First-principles data

- gas-phase dissociative electron attachment e⁻ + LaH(OEt)2 → La(OEt)2⁻ + H: CCSD(T)//ωB97X-D3(BJ) (remark: not checked against measurements) 0 K thermochemical limit for the reaction 1.96 eV
- the gas-phase dissociative electron attachment e⁻ + Mo(CO)5(py) → Mo(CO)5⁻ + pyridine, py: pyridine: B2GP-PLYP-D3(BJ)//ωB97X-D3(BJ) (remark: not checked against measurements) 0 K thermochemical limit for the reaction -0.36 eV
- the gas-phase dissociative electron attachment e⁻ + ZnHPh → ZnH + Ph⁻: CCSD(T)//ωB97X-D3(BJ) (remark: not checked against measurements) 0 K thermochemical limit for the reaction 2.64 eV
- gas-phase dissociative ionization e⁻ + TaCl3(OiPr)2 → TaCl3(OiPr) + OiPr⁺ (rearranged) + 2 e⁻: B2GP-PLYP-D3(BJ)//ωB97X-D3(BJ) (remark: not checked against measurements) 0 K thermochemical limit for the reaction 10.16 eV
- electron-attachment-induced fragmentation of vapor-phase SbCl2(NiPr2) into SbCl(NiPr2)⁻ and neutral Cl: ωB97M-V//ωB97X-D3(BJ) (remark: not checked against measurements) 0 K thermochemical limit for the reaction 1.91 eV
- the gas-phase ion-pair formation e⁻ + SbH2(NMe2) → SbH2⁻ + NMe2⁺ (rearranged) + e⁻: r2SCAN-D4//ωB97X-D3(BJ) (remark: not checked against measurements) 0 K thermochemical limit for the reaction 6.51 eV
- NiPr2⁻ + AsH2 fragmentation channel in DEA to gaseous AsH2(NiPr2): r2SCAN-D4//ωB97X-D3(BJ) (remark: not checked against measurements) 0 K thermochemical limit for the reaction 1.25 eV
- the gas-phase dissociative electron attachment e⁻ + BMe2(Me-amd) → BMe(Me-amd)⁻ + CH3, Me-amd: N,N'-dimethylacetamidinato: PBE0-D3(BJ)//ωB97X-D3(BJ) (remark: not checked against measurements) 0 K thermochemical limit for the reaction 3.36 eV
- gas-phase dissociative ionization e⁻ + SnCl2(NEtMe) → SnCl(NEtMe)⁺ + Cl + 2 e⁻: CCSD(T)//ωB97X-D3(BJ) (remark: not checked against measurements) 0 K thermochemical limit for the reaction 10.02 eV
- gas-phase dissociative ionization e⁻ + Ni(Me-amd)2 → Ni(Me-amd) + Me-amd⁺ (rearranged) + 2 e⁻, Me-amd: N,N'-dimethylacetamidinato: PBE0-D3(BJ)//ωB97X-D3(BJ) (remark: not checked against measurements) 0 K thermochemical limit for the reaction 11.76 eV
- gas-phase dissociative electron attachment e⁻ + W(CO)4(py) → W(CO)3(py)⁻ + CO, py: pyridine: B2GP-PLYP-D3(BJ)//ωB97X-D3(BJ) (remark: not checked against measurements) 0 K thermochemical limit for the reaction 0.24 eV
- the gas-phase dissociative electron attachment e⁻ + NbCl5(py) → NbCl4(py) + Cl⁻, py: pyridine: B2GP-PLYP-D3(BJ)//ωB97X-D3(BJ) (remark: not checked against measurements) 0 K thermochemical limit for the reaction -0.41 eV